Simulation summary

Co1 Pt1 W2 (Pmm2, no. 25), at 4 GPa by WC => DOS near EF (about ±0.2 eV) 0.563 states/eV per atom, avg. Fermi velocity vF 4.533 10⁵ m/s
AuInNCl (R3m) by DFT-LDA (remark: doubtful) => DOS near EF (about ±0.2 eV) 0.131 states/eV per atom
As1 B1 C2 (Pmm2, no. 25), +1% biaxial strain in the (100) plane by DFT (PBE) => DOS near EF (about ±0.2 eV) 0.019 states/eV per atom
C1 Hf2 Si1 (Imm2, no. 44) by DFT-LDA => DOS near EF (about ±0.2 eV) 0.737 states/eV per atom, avg. Fermi velocity vF 3.293 10⁵ m/s
BO2N (Pmm2), on the lattice of BC2N by AM05 => DOS near EF (about ±0.2 eV) 0.199 states/eV per atom, avg. Fermi velocity vF 3.144 10⁵ m/s
Ge9 Pb1 (Imm2, no. 44) by AM05 => DOS near EF (about ±0.2 eV) 0.081 states/eV per atom
simple cubic Si by DFT-LDA => DOS near EF (about ±0.2 eV) 0.416 states/eV per atom, avg. Fermi velocity vF 13.55 10⁵ m/s, isotropic shear modulus μ (Hill approximation) 30.26 GPa, Hill-averaged Young's modulus 83.10 GPa, single-crystal elastic constant C11 207.6 GPa, single-crystal elastic constant C12 59.65 GPa [experimental value: Si (Fd-3m): shear modulus 64.1 GPa; Si (phase not stated): Young's modulus 165 GPa (melt-infiltrated phase in SiC/SiC composite matrix, nanoindentation)]
Pd3 Ti2 (Cmcm, no. 63), +1.2% shear strain between [010] and [001] by DFT (PBEsol) => DOS near EF (about ±0.2 eV) 0.804 states/eV per atom, energy difference ΔE with respect to the unstrained lattice 0.122 meV per atom, shearing stress 0.217 GPa
rocksalt HfC (Fm-3m, no. 225), -0.5% biaxial strain in the (110) plane by MS2 => DOS near EF (about ±0.2 eV) 0.133 states/eV per atom
PtTe (R-3m), -2.4% biaxial strain in the (10-10) plane by optB88-vdW => DOS near EF (about ±0.2 eV) 0.519 states/eV per atom, avg. Fermi velocity vF 7.381 10⁵ m/s, energy difference ΔE with respect to the unstrained lattice 7.713 meV per atom, average in-plane normal stress (+ tensile, − compressive) -2.117 GPa
As1 Ca1 Hg1 (P63/mmc, no. 194) by DFT (PBE) (remark: doubtful) => DOS near EF (about ±0.2 eV) 0.431 states/eV per atom
PbSiAs2 (P3m1) by AM05+SOC => DOS near EF (about ±0.2 eV) 0.348 states/eV per atom, avg. Fermi velocity vF 6.216 10⁵ m/s
Cr2HfAlN4 (P2/m) by DFT (PBE) => DOS near EF (about ±0.2 eV) 0.173 states/eV per atom, spin polarisation near the Fermi level -81.47 %, largest single-site spin moment (m_max) 2.470 Bohr magnetons
ordered GaP0.5Sb0.5 (R3m, no. 160), on the lattice of Ga2AsSb by DFT (PBE) => DOS near EF (about ±0.2 eV) 0.060 states/eV per atom
Al3 Au1 Co1 (P3m1, no. 156), +2% uniaxial strain along [0001], other dimensions held by DFT-LDA => DOS near EF (about ±0.2 eV) 0.228 states/eV per atom, energy difference ΔE with respect to the unstrained lattice 4.940 meV per atom, applied uniaxial stress (σ > 0 for tension) 5.295 GPa
Co1 Fe1 Mn1 Ni5 (Pmm2, no. 25) by DFT (PBEsol) => DOS near EF (about ±0.2 eV) 0.836 states/eV per atom, spin polarisation near the Fermi level -14.18 %, largest single-site spin moment (m_max) 3.094 Bohr magnetons